Simulation summary

SnGa2Co2 [No. 164], neutral Ga vacancy, 30 atoms per supercell by DFT (r2SCAN) → density of electronic states g(E) within roughly 0.4 eV on either side of the Fermi level 0.723 states/eV per atom, electron spin polarization in an energy window around E_F -32.92 %
SrCuMnSe3 [P21/m], neutral Sr vacancy, 24-atom cell by DFT (r2SCAN) → density of electronic states g(E) within roughly 0.4 eV on either side of the Fermi level 0.448 states/eV per atom, electron spin polarization in an energy window around E_F 70.35 %, total spin magnetic moment of the cell 14.23 Bohr magnetons, highest spin magnetic moment among all atomic sites 4.094 Bohr magnetons